ωB97X-D3(BJ) gives gaseous CrO2Et2⁺ (doublet, rearranged, cation of: diethyldioxochromium) a shortest Cr–O interatomic distance of 1.540 Å and a shortest Cr–C interatomic distance of 2.272 Å.